Computed values

| Crystal | Case | Theory | Remark | Quadrupole coupling C_Q of ¹⁷O [MHz] |
|---|---|---|---|---|
| a-InGaZnO4 at a low density of 5.24 g/cm³ | O atom (bonded to 2 In and 2 Ga; to 1 In and 2 Ga without the defect; 3.84 Å from the defect) at interstitial H (charge -1; as a hydroxyl; nearest metals In at 2.4 Å, In at 2.5 Å, Zn at 2.6 Å, Zn at 2.8 Å and Ga at 3.1 Å) | LAK on r²SCAN geometries | such values missed their lab check; a learned potential made the glass; metals trap two of the electrons, and in HSE06 such forms are almost never as stable as charge +1; includes a lasting rearrangement of the glass | -4.50 |